DFT results

Calculations on Na2Li(NH2)3 (No. 84) with r2SCAN meta-GGA yield an electric field gradient Vzz at Li of 0.125 ×10²¹ V/m², a η of the EFG at Li of 0.08, a Li quadrupolar coupling magnitude of 0.121 MHz and a highest Li NQR frequency of 0.061 MHz.
With r2SCAN meta-GGA, we obtain for Sr2CuTeS5 (Cmc21) an electric field gradient Vzz at Cu of 3.50 ×10²¹ V/m², a η of the EFG at Cu of 0.40, a Cu quadrupolar coupling magnitude of 18.6 MHz, a highest Cu NQR frequency of 9.55 MHz, an electric field gradient Vzz at Te of -12.6 ×10²¹ V/m² and a η of the EFG at Te of 0.63.
With r2SCAN meta-GGA, we obtain for Y2Zr3Rh2 (No. 12) an electric field gradient Vzz at Y of 6.51 ×10²¹ V/m², a η of the EFG at Y of 0.37, an electric field gradient Vzz at Rh of -12.2 ×10²¹ V/m² and a η of the EFG at Rh of 0.27.
Calculations on TlCeAgS3 (No. 63) with r2SCAN+rVV10 yield an electric field gradient Vzz at Tl of -5.02 ×10²¹ V/m², a η of the EFG at Tl of 0.63, an electric field gradient Vzz at Ag of -6.13 ×10²¹ V/m² and a η of the EFG at Ag of 0.07.